Calculations on amorphous Si57K18Al13Ge12 oxide with r²SCAN with HSE06's shift (remark: a learned potential made the glass) yield a calculated Tauc gap of 5.82 eV and an optical constant n at 633 nm of 1.481. Calculations on amorphous Si54Li30Al16 oxide with r²SCAN with HSE06's shift (remark: a learned potential made the glass) yield a calculated Tauc gap of 6.83 eV and an optical constant n at 633 nm of 1.521. With r²SCAN with HSE06's shift, we obtain for amorphous As50P8Te42 (remark: a learned potential made the glass; this method failed a lab check: Tauc gap, between like materials) a calculated Tauc gap of 0.548 eV. With r²SCAN with HSE06's shift, we obtain for a-Ta2O5–Bi2O3–PbO (64.2 mol% Ta2O5, 24.5 mol% Bi2O3, 11.3 mol% PbO) (remark: a learned potential made the glass) a calculated Tauc gap of 4.16 eV and an optical constant n at 633 nm of 2.200. With r²SCAN with HSE06's shift, we obtain for a-As25Sb25P15Te35 (at.%) (remark: a learned potential made the glass; this method failed a lab check: Tauc gap, between like materials) a calculated Tauc gap of 0.559 eV. Calculations on a-Al2O3–K2O–B2O3–SiO2 (50 mol% Al2O3, 27.8 mol% K2O, 7.4 mol% B2O3, 14.8 mol% SiO2) with r²SCAN with HSE06's shift (remark: a learned potential made the glass) yield a calculated Tauc gap of 5.16 eV and an optical constant n at 633 nm of 1.526. Calculations on a-Ge50S30Sb20 with r²SCAN with HSE06's shift (remark: a learned potential made the glass; this method failed a lab check: Tauc gap, between like materials) yield a calculated Tauc gap of 0.358 eV. With r²SCAN with HSE06's shift, we obtain for a-As8Sb60S32 (at.%) (remark: a learned potential made the glass; this method failed a lab check: Tauc gap, between like materials) a calculated Tauc gap of 0.552 eV. Calculations on a-Si0.63Al0.22B0.1Y0.05O0.51N0.87 with r²SCAN with HSE06's shift (remark: a learned potential made the glass) yield a calculated Tauc gap of 4.62 eV and an optical constant n at 633 nm of 1.885. Calculations on a-Si0.9Al0.1O0.25N1.13 with r²SCAN with HSE06's shift (remark: a learned potential made the glass) yield a calculated Tauc gap of 4.80 eV and an optical constant n at 633 nm of 1.974. With r²SCAN with HSE06's shift, we obtain for a-ZrO2–TiO2–PbO–HfO2 (45 mol% ZrO2, 30 mol% TiO2, 20 mol% PbO, 5 mol% HfO2) (remark: a learned potential made the glass) a calculated Tauc gap of 3.84 eV and an optical constant n at 633 nm of 2.262. With r²SCAN with HSE06's shift, we obtain for a-Sb30S30Ga20Ge20 (remark: a learned potential made the glass; this method failed a lab check: Tauc gap, between like materials) a calculated Tauc gap of 0.307 eV. With r²SCAN with HSE06's shift, we obtain for a-As40Te48Se12 (at.%) (remark: a learned potential made the glass; this method failed a lab check: Tauc gap, between like materials) a calculated Tauc gap of 0.729 eV. With r²SCAN with HSE06's shift, we obtain for amorphous Nb50La35Hf15 oxide (remark: a learned potential made the glass) a calculated Tauc gap of 4.40 eV and an optical constant n at 633 nm of 2.135. Calculations on a-B0.59Al0.35Y0.06O0.91N0.39 with r²SCAN with HSE06's shift (remark: a learned potential made the glass) yield a calculated Tauc gap of 4.99 eV and an optical constant n at 633 nm of 1.733. Calculations on a-SiO2–B2O3–P2O5 (70.1 mol% SiO2, 20.1 mol% B2O3, 9.7 mol% P2O5) with r²SCAN with HSE06's shift (remark: a learned potential made the glass) yield a calculated Tauc gap of 8.01 eV and an optical constant n at 633 nm of 1.475.